Calculated properties

According to rVV10, tetragonal ZnSnO2 in P4mm (remark: doubtful) has a hole mass (harmonic mean over directions) of 1.253 m_e.
At the PBEsol+U level, tetragonal MnKNaF4 in I4mm shows a hole mass (harmonic mean over directions) of 1.099 m_e and a largest spin moment on one atom of 4.633 μB.